Calculated properties

compound; space group; system; method; remark; result
4H-SiC; P63mc; Be on Si's site next to Ti on Si's site, 4H polytype, charge 0, spin 1, on the hexagonal site of Si and the quasi-cubic site of Si, about Cs symmetry, nucleus: Ti with 4 C at 1.99 to 2.06 Å, part of the defect, 4.33 Å from the atom with the most spin; PBEsol on HSE06 geometries; not checked against measurements; quadrupole coupling eQVzz/h of ⁴⁷Ti 16.7 MHz
zinc-blende GaP; F-43m; Mg on Ga's site next to Mg on Ga's site, charge -1, spin 1/2, about C2v symmetry, nucleus: Ga with 4 P at 2.31 to 2.37 Å, 2.31 Å from the atom with the most spin, mean of 2 alike; HSE06; "probably depends on the cell's size; the isotropic part lacks core polarization"; "principal ⁶⁹Ga hyperfine value (smallest in size) -46.7 MHz; principal ⁶⁹Ga hyperfine value (middle in size) -47.7 MHz; principal ⁶⁹Ga hyperfine value (largest in size) -51.0 MHz"
amorphous InGaZnO_x (In/Ga/Zn molar ratio 3/1/1); -; "O atom (of a hydroxyl; neighbours In at 2.12 Å (which has 6 O), In at 2.25 Å (5 O), In at 2.61 Å (6 O); H at 0.978 Å; 0.98 Å from the defect) at an O vacancy holding two H (charge +2; as one H on metal and a hydroxyl; the missing O was bonded to 1 In and 2 Ga; nearest metals Ga at 1.9 Å, Ga at 2.2 Å, In at 2.8 Å, In at 3.4 Å and In at 3.5 Å)"; r²SCAN; "such values missed their lab check; a learned potential made the glass"; "quadrupole coupling C_Q of ¹⁷O -5.19 MHz; field-gradient asymmetry η 0.33"
near-interfacial H_i defect in an a-La2O3/a-SiO2 stack; -; 4.0 Å from interface 1 in a-La2O3, coordinated by 1 La and 1 O in the +1 charge state and by 3 La in the -1 charge state; r²SCAN; "one site in one model; a metastable level in HSE06; includes a wider rearrangement of the stack; the H stays a proton, with its electrons on the stack's own atoms; a charge may be bound only by the small cell; the same calculation in HSE06 missed its lab check"; transition level above valence band of amorphous La2O3 (0/-1) 1.84 eV
Nb on Ta's site in amorphous Ta39Al14N47; -; mean over sites; r²SCAN; "not checked against measurements; a learned potential made the glass"; substitution energy (against bulk Nb and bulk Ta) -0.06 eV
slab model of the cubic HfO2 (100) surface (Fm-3m, free-standing, 6 cation layers); -; H2O adsorbed on both faces, 2 per 25 Å² on each; PBEsol on r2SCAN+rVV10 geometries; "not checked against measurements; the film left that phase as it relaxed, and what it became depends on the search"; "excess energy per surface area (mean of both faces, relative to the crystal and free H2O at 0 K) -0.620 J/m²; energy relative to the bulk monoclinic (P21/c) phase and free H2O at 0 K 39.7 meV per cation"
wurtzite AlN; P6_3mc; complex of a B substitutional on Al and a vacant N site, defect charge +3, Cs point symmetry; PBEsol at r2SCAN's lattice; -; mean distance from B to 3 N neighbours (for the defect's B) 1.523 Å
OsAl; Pm-3m; vacancy-mediated migration of Ru, occupying the Os lattice site, associated with a missing Os atom; RPBE on r2SCAN geometries; "not checked against measurements; an upper bound; activation energies built on it missed their lab check"; "migration barrier (in all three dimensions) 2.72 eV; top of the highest hop in which the guest moves (above the lowest guest-vacancy pair) 2.27 eV"
Al4Sb3As; P-43m; Co substitutional on Al, alloy with ordered site occupancies; HSE06; "not converged with the cell's size; spin-orbit coupling matters here, and is left out; less sure for a partly filled d or f shell; this method missed its lab check"; "transition level above valence band (0/-1) 0.09 eV; transition level below conduction band (0/-1) 1.34 eV"
Ar at the Σ11 symmetric tilt grain boundary of bcc Mo with boundary plane (332) and tilt axis [1-10]; -; one solute per 0.93 nm² of boundary area; PBEsol; only its sign in r2SCAN was checked against measurements; Rice-Wang change in the work of separation per solute atom (negative if embrittling) (solute left where the cleavage finds it) -5.15 eV
bare ZrN(100); -; ordered monolayer of the carboxylic acid C5H10O2 (R-COOH → RCOO* + ½ H2, R = butyl), 4.77 molecules per nm², 1 per cell; rev-vdW-DF2; not checked against measurements; "reaction energy per molecule (from the uncoated surface and the gas, negative if favourable) -3.18 eV; reaction energy per area (from the uncoated surface and the gas, negative if favourable) -15.2 eV/nm²; work function of the uncoated surface 2.73 eV"
the transition state of the gas-phase protolysis W(CH3)6 + HI → W(CH3)5I + CH4; -; singlet path; ωB97X-D3(BJ); -; "magnitude of the imaginary frequency 125 cm-1; total Hirshfeld charge on the first reactant's atoms -0.07 e"
reaction Ru(C6H6)* + O* → Ru(cyclo[CCHCHCHCHCH])* + OH* on Ru(0001); -; -; harmonic transition-state theory on rev-vdW-DF2; "this method missed its lab check on barriers; an adsorbate's ring lies on the surface, and has nearly left its metal"; log10 of the backward rate constant in s⁻¹ (300 °C, per site at unit coverages) 2.4
clean Ge(111)-(2×2) with adatoms; -; neutral Se atom on Ge's site, surface supercell of 1.66 nm²; r2SCAN+rVV10; includes a rearrangement of the surface; mean length of the Se atom's bonds to the host (in the top atomic layer (a site that bears an adatom)) 2.56 Å
bilayer of a-Al2O3 on top of a-InGa3Zn2O8; -; "O atom (bonded to 3 Al at 1.83 to 2.06 Å and 1 Sn at 2.18 Å; bonded to the added Sn; 2.0 Å into the amorphous Al2O3 from the interface) at Sn on Ga's site with added H (charge +2; 0.6 Å into the amorphous InGa3Zn2O8 from the interface) in a stack"; HSE06 ΔSCF; "atoms' shifts narrowly missed their lab check; one small model of the interface; includes a wider rearrangement of the stack; an unsure alignment"; core-level O 1s binding-energy shift (relative to the mean line inside the amorphous Al2O3 without the defect) 1.00 eV
a-In-Ga-O (cation ratio In:Ga = 1:5); -; "Ga atom (bonded to 4 O; 3.90 Å from the defect) at interstitial H (charge -1; as a hydroxyl; nearest metals Ga at 2.6 Å, Ga at 2.6 Å, Ga at 2.7 Å, Ga at 2.8 Å and Ga at 3.0 Å)"; LAK on r2SCAN geometries; "such values missed their lab check; a learned potential made the glass; metals trap two of the electrons, and in HSE06 such forms are almost never as stable as charge +1; includes a lasting rearrangement of the glass; the sign means little, as η is near 1"; quadrupole coupling C_Q of ⁷¹Ga 19.4 MHz
amorphous Si46N32C26H28 (SiCN:H, [H] = 21 at.%); -; reaction Si-C + H2 → Si-H + H-C of one molecule with one Si-C bond, single typical site, bond length 1.96 Å, target Si coordination: 3 N and 1 C, leaving C coordination: 4 Si, angles to the bond at C: 111°, 122°, 127°; PBE0-D3(BJ) on r2SCAN+rVV10 geometries; "not checked against measurements; the glass is a bond-switching model; this glass's gap and easiest reactions may be those of defects"; energy of the molecule beside the bond before it reacts (relative to the free gas and the empty glass) 0.03 eV
AlH(CH3)2* → Al(CH3)2* + H* on Al-precovered Al/Ir-terminated IrAl(110) (3.9 Al/nm²); -; A = 1.02 nm²; harmonic transition-state theory on rev-vdW-DF2; "this method missed its lab check on clean surfaces' barriers; no saddle was found on the path"; "log10 of the backward rate constant in s⁻¹ (300 °C, per site at unit coverages) 3.9; log10 of the reaction probability per collision from the gas (300 °C) 0.0"
m-Hf0.5Zr0.5O2 (P21/c) with 3.12% N and 3.12% F on the anion sublattice; -; σ = 0, single SQS configuration, Hf16Zr16O60N2F2; r2SCAN+rVV10; not checked against measurements; energy relative to the polar Pca21 phase -45.4 meV per formula unit
polar orthorhombic (Pca21) Hf0.5Zr0.5O2 with Be on 3.12% of the cation sites and compensating vacancies on 1.56% of the O sites; -; (111) film, εxx = εyy = +2%, single SQS cell (Zr16Hf15BeO63), lowest unconstrained switching pathway found, 32 f.u. switched; HSE06 on r2SCAN+rVV10 geometries; "not checked against measurements; the saddle is unconfirmed"; switching barrier 20.3 meV per formula unit
cleavage of the Zn–Te bond by HBr in water for the Zn(OH)(H2O)2-TeH cluster model of ZnTe; -; 1 M pre-complexed etchant, +3 explicit H2O, new metal-ligand bond forms first; ωB97M-V/SMD//B3LYP-D4; "this method missed its lab check; the metal has fewer neighbors than in many solids, so may react far more easily than its film; the metal may hold too few waters; ωB97M-V's barriers on metals are below measured ones"; "gas-phase electronic part of the Gibbs energy barrier at 25 °C 68.7 kJ/mol; continuum solvation part of the Gibbs energy barrier at 25 °C -18.5 kJ/mol; zero-point part of the Gibbs energy barrier at 25 °C -4.9 kJ/mol; thermal enthalpy part of the Gibbs energy barrier at 25 °C 0.9 kJ/mol; entropic (-TΔS) part of the Gibbs energy barrier at 25 °C -2.2 kJ/mol"
amorphous InGaZnO_x (In/Ga/Zn molar ratio 2/3/1); -; "O atom (neighbours Ga at 1.81 Å (which has 4 O), Zn at 1.90 Å (4 O), Zn at 2.00 Å (3 O); 3.02 Å from the defect) at an O vacancy (charge 0; the missing O was bonded to 2 In, 1 Ga and 1 Zn; nearest metals Zn at 1.4 Å, In at 1.8 Å, In at 2.3 Å, Ga at 2.7 Å and Ga at 3.8 Å), spectral broadening 1 eV, measured ZnO peak used as the energy calibration standard"; r2SCAN with a full core hole; "not checked against measurements; a learned potential made the glass"; "peak cross-section of the O K-edge absorption (1st of 3 peaks) 1.27 Mb; peak cross-section of the O K-edge absorption (2nd of 3 peaks) 0.46 Mb; peak cross-section of the O K-edge absorption (3rd of 3 peaks) 0.46 Mb"
a-In-Zn-O (cation ratio In:Zn = 1:1); -; "Zn atom (bonded to 4 O; 3.23 Å from the defect) at an O vacancy holding one H (charge -1; as H on metal; the missing O was bonded to 3 In; nearest metals In at 2.1 Å, In at 2.2 Å, In at 2.3 Å, Zn at 3.1 Å and Zn at 3.2 Å)"; r²SCAN; "such values missed their lab check; a learned potential made the glass; it may ionize in a larger cell; metals trap two of the electrons, and in HSE06 such forms are almost never as stable as charge +1"; "quadrupole coupling C_Q of ⁶⁷Zn 18.3 MHz; field-gradient asymmetry η 0.60"
(0001) surface of β-Si3N4 with NH2 and NH coverages of 6.0 and 6.0 nm⁻²; -; "Ti atom (in a molecule with no bond to the surface; bonded to 4 N) of intact adsorbed Ti(NMe2)4, coverage = 0.67/nm2"; r2SCAN ΔSCF on r2SCAN+rVV10 geometries; "its lab check passed, but had no case like this; its calibration, in a metal, may not carry over; less sure for a transition metal in a compound"; core-level Ti 2p3/2 binding energy (from the vacuum level of the adsorbate-free surface, calibrated to one measured line) 459.99 eV
gas-phase reaction Hf(CH3O)(MeCp)2(CH3) + SiH3OSiOSiH3 → Hf(Si(CH3)(OSiH3)2)(CH3O)(MeCp)2; -; "second reactant: a molecular model of a twofold Si, which is a silylene; surface modeled: silica"; ωB97X-D3(BJ); -; "reaction entropy at 298 K and 1 bar -201.5 J/(mol K); zero-point contribution to the reaction enthalpy 9.9 kJ/mol"
gaseous Rh(C5Me5)(C2H4); -; name: (ethylene)(pentamethylcyclopentadienyl)rhodium; G0W0@ωB97X-D3(BJ)//ωB97X-D3(BJ); not checked against measurements; binding energy of occupied level 25 (counted from the highest, with levels of like energy grouped) 26.9 eV
Rh(CH2CHCH2)3* → Rh(CH2CHCH2)2(CH2CHCH)* + H* on Rh(111) already carrying 7.6 × 10¹⁴ CO/cm²; -; A = 1.57 nm²; RPBE//rev-vdW-DF2; "an adsorbed state may be short-lived; the reactant is unbound in this method, so this means little"; activation barrier from the adsorbed reactant 0.81 eV
rutile TiO2; P4_2/mnm; Ni substitutional on Ti, charge -2, spin 1, about D2h symmetry, nucleus: Ti with 6 O at 1.87 to 2.00 Å, 3.54 Å from the atom with the most spin, mean of 4 alike; PBEsol on HSE06 geometries; hardly checked against measurements for such a metal; "isotropic ⁴⁷Ti hyperfine coupling a 0.49 MHz; axial ⁴⁷Ti hyperfine coupling b (A∥ = a + 2b) 0.25 MHz"
the reaction CO2* → CO* + O* on Ir(211) precovered with 9.1 CO per nm²; -; 1.09 nm² cell; r2SCAN+rVV10//rev-vdW-DF2; not checked against measurements; reaction energy (each species adsorbed separately) 0.21 eV
cubic GaAs; -; complex of a Ga-on-As antisite defect and a Zn substitutional on Ga, charge 0, spin 1/2, about Cs symmetry, nucleus: Ga with 1 Ga at 2.40 Å and 3 As at 2.44 to 2.49 Å, 2.4 Å from the atom with the most spin; r2SCAN on HSE06 geometries; "probably depends on the cell's size; rough, as it's sensitive to the k-mesh; the isotropic part lacks core polarization; in a test radical the isotropic part was over 25% off the all-electron value"; "isotropic ⁶⁹Ga hyperfine coupling a -52.3 MHz; axial ⁶⁹Ga hyperfine coupling b (A∥ = a + 2b) -1.35 MHz"
bare NiO(100); -; reaction Ni* + 2 HCl(g) + 2 CO(g) → Ni vacancy holding 2 H + NiCl2(CO)2(g) at a top Ni atom (originally bonded to 5 O), 1.38 nm² cell; rev-vdW-DF2//r2SCAN+rVV10; not checked against measurements; overall reaction energy per atom removed -2.12 eV
oxygen at the coincidence-lattice interface of copper (111) with the (0001) face of β-phase Si3N4; -; areal solute density 1/0.50 nm⁻², commensurate 9:1 surface cells, θ = 0°, ε(Si3N4) = -0.3%, -0.3%; PBEsol; "the same calculation in r2SCAN missed its lab check; an idealized interface, with no sites tried inside the Si3N4; the fracture surfaces are metastable; the conductor would break within itself first; includes a transfer of charge that parted faces wouldn't have"; Rice-Wang change in the work of separation per solute atom (negative if embrittling) (solute on the Si3N4 fracture surface) 1.02 eV